## bare (10-10) face of GaN, surface Ga atom (bonded to 3 N, and to Cl of the adsorbate; 0.1 Å below the adsorbate-free surface's top heavy atom) beside intact adsorbed SiMe3Cl, coverage 1.01 × 10¹⁴ cm⁻²
r2SCAN+rVV10 results
remark: at best metastable, as a reacted form is lower
shortest bond length Ga-N: 1.84 Å
longest bond length Ga-N: 1.92 Å
bond length Ga-Cl (to the adsorbate): 2.52 Å